DFT results

[r2SCAN+rVV10] porous carbon-doped oxide (SiCOH) with a methyl-to-silicon ratio of 2:3 (Si27C18O45H54 supercell), reaction Si-CH3 + HF → Si-F + CH4 of one molecule with one Si-CH3 bond, pre-reactive complex, one typical scissile bond (1.83 Å), attack at Si bearing 3 O and 1 C, leaving-group C attached to 3 H and 1 Si at 110°, 110° and 112° to the scissile bond (remark: the glass is a bond-switching model): Si···C separation of the attacked centre and the leaving atom = 1.83 Å, distance between the attacked Si and the F of the molecule = 3.61 Å, internuclear distance r from the transferred H to the F of the attacking molecule = 0.95 Å, internuclear distance r from the migrating H to the leaving-group C = 2.89 Å
[r2SCAN+rVV10] Si42C10O64 model of amorphous silicon oxycarbide containing 9 at.% carbon and no hydrogen, reaction Si-C + NH3 → Si-NH2 + H-C of one molecule with one Si-C bond, at one 2.05 Å bond picked for a low transition state, with the attacked Si bonded to 2 O and 2 C, and the leaving C to 4 Si at angles of 100°, 101° and 113° to the bond, with the molecule beside it, before it reacts (remark: the glass is a bond-switching model): Si···C separation of the attacked centre and the leaving atom = 2.18 Å, distance between the attacked Si and the N of the molecule = 2.05 Å, internuclear distance r from the transferred H to the N of the attacking molecule = 1.02 Å, internuclear distance r from the migrating H to the leaving-group C = 3.44 Å
[r2SCAN+rVV10] amorphous Si36N22C28H54 (SiCN:H, [H] = 39 at.%), reaction Si-C + H2O → Si-OH + H-C of one molecule with one Si-C bond, at one 1.91 Å bond picked for a low transition state, with the attacked Si bonded to 1 N and 3 C, and the leaving C to 4 Si at angles of 99°, 102° and 108° to the bond, with the molecule beside it, before it reacts (remark: the glass is a bond-switching model): Si···C separation of the attacked centre and the leaving atom = 1.91 Å, distance between the attacked Si and the O of the molecule = 3.94 Å, internuclear distance r from the transferred H to the O of the attacking molecule = 0.97 Å, internuclear distance r from the migrating H to the leaving-group C = 3.61 Å
[r2SCAN+rVV10] Si32C16O48H32 supercell representing OSG (SiCOH) with one CH2 bridge per three oxygen bridges, reaction Si-C + HCl → Si-Cl + H-C of one molecule with one Si-C bond, pre-reactive complex, one typical scissile bond (1.86 Å), attack at Si bearing 2 O and 2 C, leaving-group C attached to 2 H and 2 Si at 107°, 110° and 115° to the scissile bond (remark: the glass is a bond-switching model): Si···C separation of the attacked centre and the leaving atom = 1.87 Å, distance between the attacked Si and the Cl of the molecule = 4.02 Å, internuclear distance r from the transferred H to the Cl of the attacking molecule = 1.32 Å, internuclear distance r from the migrating H to the leaving-group C = 2.85 Å
[r2SCAN+rVV10] hydrogenated amorphous silicon carbide (SiC:H) with 42% H (modelled as Si40C44H60), reaction Si-CH3 + H2 → Si-H + CH4 of one molecule with one Si-CH3 bond, at one 1.88 Å bond picked for a low transition state and for a low product, with the attacked Si bonded to 2 C and 2 Si, and the leaving C to 3 H and 1 Si at angles of 108°, 109° and 114° to the bond, with the molecule beside it, before it reacts (remark: the glass is a bond-switching model): Si···C separation of the attacked centre and the leaving atom = 1.89 Å, Si–H attack distance (target atom to the attacking atom of the molecule) = 2.91 Å, r(attacking H···transferred H) = 0.74 Å, internuclear distance r from the migrating H to the leaving-group C = 2.73 Å